Within DFT-PBEsol, rhombohedral In₃Al₄P₃As₄ (space group R3m) (1.5 GPa) is found to have a lattice parameter along the a axis of 4.045 Å, a unit-cell edge length c of 69.56 Å, a crystal density of 4.270 g/cm^3, a mean distance to the closest neighbouring atom of 2.462 Å, a shortest center-to-vertex distance in the Al coordination polyhedron of 2.427 Å and a maximum first-shell Al–neighbour separation r_max of 2.465 Å. Within DFT-PBE, a nanosheet of ordered SnS₁.₂₅Te₀.₅Se₀.₂₅ is found to have a lattice parameter along the a axis of 3.815 Å, a lattice constant b of 13.25 Å, a mean distance to the closest neighbouring atom of 2.672 Å and a thickness t measured between outermost atomic centres of 3.588 Å. hexagonal Zr₂NCl (space group P-6m2) (+1.2% isotropic strain within the (0001) plane) was studied in DFT-PBE, where its lattice parameter along the a axis equals 3.187 Å, its unit-cell edge length c equals 7.047 Å, its crystal density equals 6.210 g/cm^3, its mean distance to the closest neighbouring atom equals 2.453 Å, its shortest center-to-vertex distance in the Zr coordination polyhedron equals 2.348 Å and its maximum first-shell Zr–neighbour separation r_max equals 2.348 Å. Within DFT-PBE, orthorhombic Sc₄Co₄Zn₃In (space group Amm2) is found to have a lattice parameter along the a axis of 8.382 Å, a lattice constant b of 5.023 Å and a unit-cell edge length c of 9.108 Å.